clean InP(111)A-(2×2) surface, reaction Zn(C2H5)2(g) → ZnC2H5* + C2H5* (dissociative adsorption; ZnC2H5 goes to the P atom and C2H5 to the In atom) at two bonded surface atoms (bare In and bare P), 1.80 nm² cell
functional: r2SCAN+rVV10
R(Zn-P) in the transition-state geometry, new bond: 2.52 Å
R(C-In) in the transition-state geometry, new bond: 2.93 Å
R(Zn-C) in the transition-state geometry, bond broken: 2.05 Å
minimum possible magnitude of the imaginary frequency at the saddle point: 31 cm-1